First-principles data

Hf3Ti2In (Cmmm, no. 65), (010) face, film thickness 6.6 Å by PBEsol+DMFT → computed band gap 0.00 eV
Ag2TeI4 (I4/m, no. 87), (100) face, film thickness 12.0 Å by HSEsol → ionization energy 6.76 eV
PdGa4Al (I4/mcm) by r2SCAN → lattice constant a 6.392 Å, lattice constant c 9.902 Å
Ca3Pt4Ga2 (C2/m, no. 12), (110) face, film thickness 7.8 Å by HSE06 (remark: doubtful: it includes the strain energy of another functional's geometry) → surface energy 1.07 J/m²
SrMg5 (P4/mmm, no. 123), K incorporated on the Sr sublattice, substituted fraction x = 1/9 by PBEsol (remark: doubtful) → density of states within about 0.4 eV of the Fermi level 0.473 states/eV per atom
B20 OsSi by WC → onset of strong absorption (10 per μm) 1.073 eV, reflectance at 589 nm 44.63 %, refractive index at 589 nm 4.266, extinction coefficient at 589 nm 1.758, refractive index at 193 nm 3.240, extinction coefficient at 193 nm 2.334
GaSnBi, (110) film, about 12 Å thick, with Al for the outermost Ga by PBEsol → mean distance to the nearest neighbour 2.977 Å, height between the outermost atoms 9.690 Å, distance from a replaced site to the nearest atom of the rest of the film 2.895 Å
L10 CoPt (P4/mmm) by PBEsol+DMFT → largest lasting moment of a d shell in the paramagnet 1.238 μB, largest instantaneous moment of a d shell 1.785 μB